Calculated properties

When ZnHfO₃ (R3c) is calculated with MACE-MPA-0 (machine-learned potential) (remark: doubtful), the lowest optical phonon frequency at Γ (imaginary shown as negative) is 42.52 cm-1.
We ran GGA-PBE on CsCl-type caesium hydride (Pm-3m) (under +2.25% shear between [110] and [001]) and found that its lowest optical phonon frequency at Γ (imaginary shown as negative) is 259.9 cm-1 and its average high-frequency dielectric constant is 3.567.
We ran PET-OMat-S+D3(BJ) (machine-learned potential) on VCoSi (F-43m) (uniaxial [001] strain of +2%) and found that its lowest optical phonon frequency at Γ (imaginary shown as negative) is 299.8 cm-1.
When TaNbS₅ (Pmn2₁) is calculated with SevenNet-l3i5 (machine-learned potential) (remark: doubtful: it relaxed to a cell whose proportions differ from the given one's by over 8%), the lowest optical phonon frequency at Γ (imaginary shown as negative) is 19.00 cm-1.
We ran MACE-MPA-0 (machine-learned potential) on V₈CN (P4/mmm) and found that its lowest optical phonon frequency at Γ (imaginary shown as negative) is 76.37 cm-1.
When CuLi2Sn (Fm-3m) is calculated with GGA-PBE, the lowest optical phonon frequency at Γ (imaginary shown as negative) is 73.39 cm-1.
When Li₂AuCl₃ (P-3m1) is calculated with SevenNet-l3i5 (machine-learned potential), the lowest optical phonon frequency at Γ (imaginary shown as negative) is -80.02 cm-1.
We ran r²SCAN on ScIn2AlN4 (P-42m) and found that its lowest optical phonon frequency at Γ (imaginary shown as negative) is 122.2 cm-1, its average high-frequency dielectric constant is 6.051 and its directionally averaged long-wavelength refractive index is 2.460.
When w-BN (P63mc) is calculated with PET-OMat-S (machine-learned potential), the lowest optical phonon frequency at Γ (imaginary shown as negative) is 456.4 cm-1.
When L10 iron palladium (P4/mmm) (under an applied pressure of 7.5 GPa) is calculated with MEAM (force field), the lowest optical phonon frequency at Γ (imaginary shown as negative) is 142.6 cm-1.
We ran MACE-MPA-0 (machine-learned potential) on Co3PtSi4 (R3) and found that its lowest optical phonon frequency at Γ (imaginary shown as negative) is 102.5 cm-1.
We ran r²SCAN on a nanosheet of Sc₂Se₂Te (biaxially strained in plane by +2.4%) and found that its lowest optical phonon frequency at Γ (imaginary shown as negative) is 57.35 cm-1.
When rock-salt SnTe (Fm-3m) (-3% biaxial strain in the (001) plane) is calculated with r²SCAN, the lowest optical phonon frequency at Γ (imaginary shown as negative) is -29.65 cm-1.
We ran r²SCAN on TlAsS2 (R-3m) and found that its lowest optical phonon frequency at Γ (imaginary shown as negative) is -93.37 cm-1.
When monostrontium ruthenate (I4/mcm) is calculated with GGA-PBE, the lowest optical phonon frequency at Γ (imaginary shown as negative) is -111.0 cm-1.
When SrBiSbO₆ (P312) is calculated with GGA-PBE, the lowest optical phonon frequency at Γ (imaginary shown as negative) is 104.5 cm-1, the average high-frequency dielectric constant is 4.053 and the directionally averaged long-wavelength refractive index is 2.013.
We ran SevenNet-0 (machine-learned potential) on CrZrCN (R3m) (remark: not the ground state) and found that its lowest optical phonon frequency at Γ (imaginary shown as negative) is 110.3 cm-1.
When ScInN2 (P4/mmm) (+1% uniaxial strain along [110], other dimensions held) is calculated with LDA, the lowest optical phonon frequency at Γ (imaginary shown as negative) is 141.0 cm-1.
We ran PBE+D3 on 2H-carborundum (uniaxial [11-20] strain of -1.5%) and found that its lowest optical phonon frequency at Γ (imaginary shown as negative) is 256.6 cm-1.
We ran GGA-PBE on cubic BaZrO3 (Pm-3m) (at 3 GPa) and found that its lowest optical phonon frequency at Γ (imaginary shown as negative) is 102.4 cm-1.
We ran LDA on HgZnSeTe (R3m) (with the lattice vectors of CdZnSeTe) and found that its lowest optical phonon frequency at Γ (imaginary shown as negative) is 30.29 cm-1.
When Ti₂CSn MAX phase (+1.6% (0001) biaxial strain) is calculated with WC, the lowest optical phonon frequency at Γ (imaginary shown as negative) is 70.26 cm-1.
When Ca3ZnS4 (Pm-3m) is calculated with SevenNet-0 (machine-learned potential), the lowest optical phonon frequency at Γ (imaginary shown as negative) is -147.1 cm-1.
When ScRh₃C (Pm-3m) is calculated with r²SCAN, the lowest optical phonon frequency at Γ (imaginary shown as negative) is 119.8 cm-1.
We ran BKS (force field) on orthorhombic tridymite (silicon dioxide) (C222₁) and found that its lowest optical phonon frequency at Γ (imaginary shown as negative) is 38.46 cm-1.
When TaMo (Pm-3m) (+1.5% biaxial strain in the (111) plane, other dimensions held) is calculated with EAM (force field), the lowest optical phonon frequency at Γ (imaginary shown as negative) is 160.5 cm-1.
When a sheet of GeSnSe4 (+0.8% biaxial strain in its plane) is calculated with PET-OMAD-S (machine-learned potential), the lowest optical phonon frequency at Γ (imaginary shown as negative) is 62.60 cm-1.
We ran SevenNet-l3i5 (machine-learned potential) on Cu3Au-type HfRh₃ ((001) in-plane biaxial strain of -3.6%, no out-of-plane cell relaxation) and found that its lowest optical phonon frequency at Γ (imaginary shown as negative) is 114.8 cm-1.
We ran GGA-PBEsol on C15 ZrNi₂ and found that its lowest optical phonon frequency at Γ (imaginary shown as negative) is 97.87 cm-1.
We ran LDA on Mg3ZnO4 (Pm-3m) (at 10 GPa) and found that its lowest optical phonon frequency at Γ (imaginary shown as negative) is 195.8 cm-1 and its average high-frequency dielectric constant is 3.620.
When AuSbS₂ (P4mm) (uniaxial [110] strain of -1.2%) is calculated with PBE+D3(BJ), the lowest optical phonon frequency at Γ (imaginary shown as negative) is 58.93 cm-1.
When BST 50/50 (P4mm) is calculated with GGA-PBE, the lowest optical phonon frequency at Γ (imaginary shown as negative) is -99.03 cm-1, the average high-frequency dielectric constant is 5.901, the directionally averaged long-wavelength refractive index is 2.429 and the linear birefringence (e-ray index minus o-ray index) is -0.173. In the lab, Ba0.5Sr0.5TiO3 (alloy, Pm-3m) shows an electronic permittivity of 5.37 (298 K, square of refractive index, film deposited at 0% OMR, refractive index squared) and a refractive index of 1.97 (film, at 800 nm).